Computed values

r²SCAN ΔSCF on r²SCAN+rVV10 geometries gives a surface Pt atom (bonded to H and 9 Pt; 0.2 Å above the adsorbate-free surface's top heavy atom) beside reacted HBr (split into Br (on Pt) and H (on Pt)) on pristine Pt(111) (coverage 0.94 per nm²) (remark: other products may be lower) a Pt 4f7/2 BE (vs. EF, one-point calibration to experiment) of 71.66 eV, a ΔEB(Pt 4f7/2) relative to the substrate line of 0.60 eV, an initial-state contribution to the substrate-referenced platinum 4f7/2 binding-energy shift of 0.13 eV and a final-state contribution to the Pt 4f7/2 core-level shift relative to the substrate peak of 0.47 eV.